Simulation summary

Task: estimate the HSE result for Ga on In's site next to Mo on In's site in bixbyite In2O3 [Ia-3] (charge +2, spin 1/2, on the In site with 6 O at a mean 2.19 Å and the In site with 6 O at a mean 2.19 Å, about C1 symmetry, nucleus: In with 6 O at 2.15 to 2.35 Å, 3.36 Å from the atom with the most spin) (remark: the isotropic part lacks core polarization).
Answer: principal ¹¹⁵In hyperfine coupling constant of smallest magnitude 64.9 MHz, ¹¹⁵In A-tensor principal component (middle in magnitude) 65.1 MHz and largest-magnitude principal value of the ¹¹⁵In hyperfine tensor 67.6 MHz